{"formula": "triclinic Ca2Zr2PbGeO10", "sg": "P1", "xc": "HSE06 hybrid DFT", "remark": "doubtful: it includes the strain energy of another functional's geometry", "energy of mixing ΔE_mix (reference states: CaZrGeO5 and CaZrPbO5, both in space group P-1) [meV/atom]": 21.47}